Simulation summary

ThB12 (space group Fm-3m), (111) face by DFT-r2SCAN => surface energy 2.83 J/m2
Sc3S4 (space group I4/mmm), (100) face by DFT-r2SCAN => surface energy 0.52 J/m2
ZnCdHg2S4 (space group I-42m), (110) face by r2SCAN+rVV10 => surface energy 0.50 J/m2
Sr2PdSn6 (space group Cmce), (112) surface by DFT-r2SCAN => surface energy 0.69 J/m2